With PBEsol, we obtain for a neutral vacant Si site in CaF2-type NiSi2 (24-atom cell, Si-rich) a formation enthalpy of 1.04 eV.

With SOGGA11, we obtain for a neutral vacant Y site (next to 3 Se and 3 Te) in rhombohedral Y8SbTe4Se3 (space group R-3m, No. 166) (32-atom cell, from the pure elements) (remark: doubtful: it includes the strain energy of another functional's geometry) a formation enthalpy of 1.70 eV.

With r2SCAN, we obtain for a neutral Ba vacancy in BaPd2SnSb (space group P4/nmm) (30-atom cell, from the pure elements) a formation enthalpy of 4.00 eV.

With N12, we obtain for a neutral vacant Cu site (site 2 of 3) in tetragonal La4Cu3Bi8 (space group P-4m2, No. 115) (30-atom cell, from the pure elements) (remark: doubtful: it includes the strain energy of another functional's geometry) a formation enthalpy of 0.42 eV.

With PET-MAD-S 1.6 (machine-learned potential), we obtain for a neutral vacant Ta site (next to 6 Ir, 5 Si, 2 Ta and 2 Zr) in monoclinic ZrTa3Ir4Si4 (space group Pm, No. 6) (24-atom cell, from the pure elements) a formation enthalpy of 2.72 eV.

Calculations on a neutral vacant Cl site in rhombohedral NaGeCl3 (space group R3c, No. 161) (30-atom cell, from the pure elements) with r2SCAN yield a formation enthalpy of 3.25 eV.

Calculations on a neutral vacant Y site in rhombohedral Y6VO12 (space group R-3, No. 148) (38-atom cell, from the pure elements) with PBEsol yield a formation enthalpy of 13.12 eV.

Calculations on a neutral Ga-on-N antisite defect in hexagonal Zr4GaPN2 (space group P-6m2, No. 187) (32-atom cell, from the pure elements) with LDA (remark: doubtful: it includes the strain energy of another functional's geometry) yield a formation enthalpy of 5.59 eV.

With r2SCAN, we obtain for the neutral Pb self-interstitial in monoclinic Pb2HfTiO6 (space group Cm, No. 8) (30-atom cell, from the pure elements) (remark: doubtful: the cell, or its vacuum, may be too small for this result) a formation enthalpy of 6.85 eV.

With HSE06, we obtain for a neutral vacant O site (next to 1 Ca and 1 Sn) in cubic Ba4CaSn3O12 (space group Im-3m, No. 229) (40-atom cell, from the pure elements) (remark: doubtful: it includes the strain energy of another functional's geometry) a formation enthalpy of -1.88 eV.

Calculations on the neutral Cl self-interstitial in tetragonal Cs2RhF4Cl2 (space group I4/mmm, No. 139) (36-atom cell, from the pure elements) with r2SCAN yield a formation enthalpy of 1.18 eV.

Calculations on a neutral Ga vacancy (11-fold site) in BaNi4Ga6 (space group P-6m2) (33-atom cell, from the pure elements) with MACE-MPA-0 (machine-learned potential) yield a formation enthalpy of 1.98 eV.

With LDA, we obtain for a neutral vacant Na site (site 1 of 2) in monoclinic Na2ZnO2 (space group P2_1/c, No. 14) (40-atom cell, from the pure elements) (remark: doubtful: it includes the strain energy of another functional's geometry) a formation enthalpy of 3.36 eV.

Calculations on a neutral N vacancy (4-fold site) in Zr3N4 (space group R-3m) (28-atom cell, N-rich) with r2SCAN+rVV10 yield a formation enthalpy of 2.71 eV.

Calculations on a neutral Sb-on-Bi antisite defect in triclinic IrBiSb (space group P-1, No. 2) (36-atom cell, from the pure elements) with HSE06 yield a formation enthalpy of -0.49 eV.

With r2SCAN, we obtain for a neutral vacant Cr site in rhombohedral Ag2Cr3TaS8 (space group R-3m, No. 166) (28-atom cell, from the pure elements) a formation enthalpy of 4.58 eV.